Simulation summary

compound	symmetry	system	method	result
BeCd3TeSe3	R3m	-	PET-MAD-S 1.6 (machine-learned potential)	ΔE$_{f}$ -0.70 eV/atom
Nb$_{2}$Pt(101) surface	I4/mcm	10.0 Å slab	HSE	WF 4.33 eV
TaNi3	Pm-3n	-	OFR2	near-Fermi-level density of states (DOS, window half-width ≈ 0.4 eV) 0.876 states/eV per atom
Mg$_{3}$Y$_{3}$IrAgCu	P3	-	r²SCAN+SOC	near-Fermi-level density of states (DOS, window half-width ≈ 0.4 eV) 0.709 states/eV per atom